Simulation summary

- gaseous SiF3(iPr-amd), name: (N,N'-diisopropylacetamidinato)trifluorosilane: ωB97M-V//ωB97X-D3(BJ) energy change on structural relaxation of the cation after vertical ionization -0.31 eV
- gaseous Te(NH2)(OtBu), name: amido(tert-butoxo)tellurium: ωB97M-V//ωB97X-D3(BJ) energy change on structural relaxation of the cation after vertical ionization -0.37 eV
- gaseous NbCl4(NHtBu), name: (tert-butylamido)tetrachloroniobium: ωB97M-V//ωB97X-D3(BJ) (remark: the ion is at best metastable) energy change on structural relaxation of the cation after vertical ionization -1.29 eV
- gaseous PtCl2(cod), name: dichloro(1,5-cyclooctadiene)platinum: ωB97M-V//ωB97X-D3(BJ) energy change on structural relaxation of the cation after vertical ionization -0.28 eV, change in anion energy upon geometry optimization from the neutral structure -0.80 eV
- gaseous Y(NH2)(OEt)2, name: amidodiethoxoyttrium: ωB97M-V//ωB97X-D3(BJ) energy change on structural relaxation of the cation after vertical ionization -0.75 eV, change in anion energy upon geometry optimization from the neutral structure -0.18 eV
- gaseous MnCp(CO)(SMe2), name: carbonyl(cyclopentadienyl)(dimethyl sulfide)manganese: ωB97M-V//ωB97X-D3(BJ) (remark: a ground state's spin is unsure) energy change on structural relaxation of the cation after vertical ionization -0.43 eV
- gaseous PdMe2(PMe3), name: dimethyl(trimethylphosphine)palladium: ωB97M-V//ωB97X-D3(BJ) E(cation, rearranged minimum) − E(cation, neutral geometry) -2.20 eV
- gaseous MnEt(CO)5, name: pentacarbonyl(ethyl)manganese: ωB97M-V//ωB97X-D3(BJ) energy change on structural relaxation of the cation after vertical ionization -0.49 eV
- gaseous Hf(NMe2)3(O2CH), name: tris(dimethylamido)(formato)hafnium: ωB97M-V//ωB97X-D3(BJ) energy change on structural relaxation of the cation after vertical ionization -0.78 eV
- gaseous SeMePh, name: methyl(phenyl)selenium: ωB97M-V//ωB97X-D3(BJ) energy change on structural relaxation of the cation after vertical ionization -0.08 eV